First-principles data

At the HSE06 on r²SCAN geometries level, heavily niobium-doped In2O3 (Ia-3) with 6.25% indium-site substitution (1.9×10²¹ cm⁻³) (neutral dopant in a periodic supercell, site coordinated by 6 O, undoped r2SCAN lattice parameters, site symmetry 2, without SOC) (remark: not checked against measurements; another form is close in energy, and other methods may prefer it) shows a height of the Fermi level above the conduction band bottom in the undoped crystal with the same free-electron density and a uniform neutralising background of 1.774 eV.

According to r²SCAN-D4//ωB97X-D3(BJ), the gas-phase dissociation Rh(hfac)(C2H4)2 → Rh(hfac)(C2H4) + C2H4 (hfac: hexafluoroacetylacetonato) (remark: not checked against measurements) has a bond dissociation energy at 0 K of 1.96 eV.